Computed values

Q: What does DFT (PBEsol) give for monoclinic Al2Pt2Rh (space group C2/m)?
A: The average volume per atom is 14.9 A^3/atom.

Q: What does DFT (PBEsol) give for rhombohedral CoZrF6 (cobalt hexafluorozirconate) (space group R-3) (at 3 GPa)?
A: The lowest Γ-point phonon frequency excluding acoustic modes (imaginary reported as negative) is 117.9 cm-1.

Q: What does HISS give for trigonal CMoN4Nb4 (space group P3m1)?
A: The mean density of states in a window of roughly ±0.2 eV centred on EF is 0.190 states/eV per atom.

Task: estimate the PET-OMAD-S (machine-learned potential) result for orthorhombic BiPtTe (space group Pmn21) (+2.4% uniaxial strain along [001]).
Answer: average volume per atom 26.0 A^3/atom